Computed values

When Ga₄Mo₂Ti₅Hf (C2/m, monoclinic) (+2.4% biaxial strain parallel to (001)) is calculated with PET-OMAD-S (machine-learned potential), the energy relative to the unstrained cell is 11.85 meV/atom and the mean in-plane stress, positive in tension is 4.783 GPa.
We ran MACE-MPA-0 (machine-learned potential) on ZnCdMg₂O₄ (R3m, rhombohedral) (ε = +3% along [0001], all other strain components zero) and found that its energy relative to the unstrained cell is 8.197 meV/atom and its uniaxial stress, positive in tension is 8.049 GPa.
When AlCd₂AgTe₄ (I-42m, tetragonal) (+3% biaxial strain parallel to (001)) is calculated with PET-OMAD-S (machine-learned potential), the energy relative to the unstrained cell is 6.974 meV/atom and the mean in-plane stress, positive in tension is 1.088 GPa.
When La₂MgSiO₆ (I4/m, tetragonal) (+1.2% biaxial strain parallel to (001)) is calculated with DFT (PBEsol), the energy relative to the unstrained cell is 3.338 meV/atom and the mean in-plane stress, positive in tension is 3.983 GPa.
We ran MS0 on gamma-TeO2 (P212121) (-1.2% uniaxial strain along [100]) and found that its energy relative to the unstrained cell is 0.502 meV/atom and its uniaxial stress, positive in tension is -0.627 GPa.
We ran SevenNet-0 (machine-learned potential) on PbIn₂CaBr₆ (R3, rhombohedral) (uniaxial strain ε = -1.5% along [0001]) and found that its energy relative to the unstrained cell is 0.285 meV/atom and its uniaxial stress, positive in tension is -0.165 GPa.
When omega-phase titanium (uniaxial strain ε = +2.4% along [1-100]) is calculated with spline MEAM (force field), the energy relative to the unstrained cell is 3.469 meV/atom and the uniaxial stress, positive in tension is 2.591 GPa.
When SrCaY2Au4Zn4 (C2/m) (-1.2% biaxial strain in the (001) plane) is calculated with DFT (PBEsol), the energy relative to the unstrained cell is 1.871 meV/atom and the mean in-plane stress, positive in tension is -1.190 GPa.
We ran HSE06 hybrid DFT on CaMo2O5 (P21/m) (-1.5% biaxial strain in the (100) plane) and found that its energy relative to the unstrained cell is 5.137 meV/atom and its mean in-plane stress, positive in tension is -4.337 GPa.
We ran DFT (PBEsol) on In₂Sc₃Y₂N₇ (R3m, rhombohedral) (-1.5% biaxial strain parallel to (0001)) and found that its energy relative to the unstrained cell is 7.595 meV/atom and its mean in-plane stress, positive in tension is -6.676 GPa.
We ran r²SCAN+rVV10 on lithium indium ditelluride (P-3m1, trigonal) (uniaxial strain ε = +0.75% along [11-20]) and found that its energy relative to the unstrained cell is 0.260 meV/atom and its uniaxial stress, positive in tension is 0.409 GPa.
We ran PET-OMat-S (machine-learned potential) on AlGa₃N₄ (R3m, rhombohedral) (uniaxial strain ε = +1.6% along [11-20]) and found that its energy relative to the unstrained cell is 2.617 meV/atom and its uniaxial stress, positive in tension is 4.514 GPa.
We ran DFT (PBEsol) on wurtzite-kesterite CZSiS (+2.4% biaxial strain parallel to (100)) and found that its energy relative to the unstrained cell is 8.409 meV/atom and its mean in-plane stress, positive in tension is 3.135 GPa.
When ε-SnAg₃ (uniaxial strain ε = -0.75% along [010]) is calculated with DFT (PBEsol), the energy relative to the unstrained cell is 0.263 meV/atom and the uniaxial stress, positive in tension is -0.697 GPa.
When GaIn₄P₂Sb₃ (R3m, rhombohedral) (-2% biaxial strain parallel to (0001)) is calculated with DFT-LDA, the energy relative to the unstrained cell is 8.687 meV/atom and the mean in-plane stress, positive in tension is -2.468 GPa.
We ran r²SCAN+rVV10 on W₂OF₈ (C2/m, monoclinic) (under biaxial strain of +3.6% in the (001) plane, other dimensions fixed) and found that its energy relative to the unstrained cell is 2.768 meV/atom and its mean in-plane stress, positive in tension is 0.709 GPa.
When geikielite (magnesium metatitanate) (uniaxial strain ε = -2.4% along [1-100]) is calculated with r2SCAN meta-GGA, the energy relative to the unstrained cell is 5.094 meV/atom and the uniaxial stress, positive in tension is -6.664 GPa.
We ran DFT (PBEsol) on Zn6S2TeSe3 (P1) (+1.5% uniaxial strain along [001]) and found that its energy relative to the unstrained cell is 1.244 meV/atom and its uniaxial stress, positive in tension is 1.214 GPa.
We ran vdW-DF-C09 on cesium hexafluoroaurate(V) (R-3, rhombohedral) (-1% biaxial strain parallel to (10-10)) and found that its energy relative to the unstrained cell is 0.669 meV/atom and its mean in-plane stress, positive in tension is -0.682 GPa.
We ran r²SCAN+D3(BJ) on CsHO (Cmc21) (+1.5% biaxial strain in the (001) plane) and found that its energy relative to the unstrained cell is 0.856 meV/atom and its mean in-plane stress, positive in tension is 0.487 GPa.
We ran SevenNet-l3i5 (machine-learned potential) on tetrapalladium sulfide (P-42₁c, tetragonal) (uniaxial strain ε = +2% along [110]) and found that its energy relative to the unstrained cell is 1.802 meV/atom and its uniaxial stress, positive in tension is 1.919 GPa.
We ran DFT-LDA on SnZr₂S₂Se₄ (P3m1, trigonal) (uniaxial strain ε = -2.4% along [11-20]) and found that its energy relative to the unstrained cell is 4.637 meV/atom and its uniaxial stress, positive in tension is -2.615 GPa.
When aluminium arsenide (applied [001]–[110] shear of +4.5%) is calculated with PBEsol+SOC, the energy relative to the unstrained cell is 7.430 meV/atom and the shear stress is 2.308 GPa.
We ran DFT-LDA on rock salt indium(III) nitride (Fm-3m, cubic) (under biaxial strain of -2.4% in the (110) plane, other dimensions fixed) and found that its energy relative to the unstrained cell is 22.98 meV/atom and its mean in-plane stress, positive in tension is -12.76 GPa.
When 3R-molybdenum(IV) selenide (-1.2% biaxial strain parallel to (0001)) is calculated with DFT-LDA, the energy relative to the unstrained cell is 4.239 meV/atom and the mean in-plane stress, positive in tension is -2.872 GPa.
When sulfuric anhydride (P2₁/c, monoclinic) (+1.5% biaxial strain parallel to (001)) is calculated with r²SCAN+rVV10, the energy relative to the unstrained cell is 0.918 meV/atom and the mean in-plane stress, positive in tension is 0.731 GPa.
When rutile stannic oxide (P4₂/mnm, tetragonal) (applied [001]–[110] shear of +4.5%) is calculated with AM05, the energy relative to the unstrained cell is 7.035 meV/atom and the shear stress is 4.085 GPa.
We ran PBEsol+D3(BJ) on Zn₄CsP₃ (P4/mmm, tetragonal) (ε = +2.4% along [001], all other strain components zero) and found that its energy relative to the unstrained cell is 2.457 meV/atom and its uniaxial stress, positive in tension is 1.628 GPa.
When monoclinic H₂CdO₂ (under biaxial strain of +3% in the (001) plane, other dimensions fixed) is calculated with SevenNet-l3i5 (machine-learned potential), the energy relative to the unstrained cell is 6.435 meV/atom and the mean in-plane stress, positive in tension is 2.979 GPa.
We ran Stillinger-Weber (force field) on Cd5Hg3S8 (P3m1) (-1% biaxial strain in the (0001) plane) and found that its energy relative to the unstrained cell is 2.007 meV/atom and its mean in-plane stress, positive in tension is -1.317 GPa.
We ran DFT (PBEsol) on palladium diselenide (Pbca, orthorhombic) (uniaxial strain ε = +1% along [100]) and found that its energy relative to the unstrained cell is 0.034 meV/atom and its uniaxial stress, positive in tension is 0.275 GPa.
When Si₃Ge₂Sn (I-4m2, tetragonal) (uniaxial strain ε = -3.6% along [001]) is calculated with r²SCAN+rVV10, the energy relative to the unstrained cell is 9.518 meV/atom and the uniaxial stress, positive in tension is -3.478 GPa.